Computed values

- Fe_5/ZnO(10-10) (wurtzite, bare surface), lowest-energy geometry found, no chemical reaction with the support: r2SCAN+rVV10 (remark: this method missed its lab check; rests on an intact structure that is metastable against reacting with the surface) fragmentation energy into adsorbed clusters of 3 and 2 atoms 1.73 eV